Compound, Case, Theory, Remark, log10 of the uptake selectivity for Cu(111) over SiO2 (ratio of rates) at 150 °C, log10 of the uptake selectivity for Cu(111) over SiO2 (ratio of rates) at 250 °C, log10 of the uptake selectivity for Cu(111) over SiO2 (ratio of rates) at 350 °C
bare Cu(111) surface relative to amorphous SiO2 with 4.1 OH nm⁻², "initial uptake of (cyclopentadienyl)tris(dimethylamido)hafnium after the inhibitor butylphosphonic acid (100 Pa; a layer with a one-molecule gap in each cell wherever it stays), under 10 Pa of precursor", transition-state theory on optB88-vdW//r2SCAN+rVV10 (no better than guessing on published processes), "r2SCAN+rVV10 missed its lab check on sticking probabilities; first steps on ideal surfaces, not a film's selectivity; one patch of a glass that a learned potential made; the slab has a lower form; this approach missed its lab check on selectivity; uptake on Cu(111) is rough; uptake on SiO2 may be too high", -19.2, -16.8, -15.1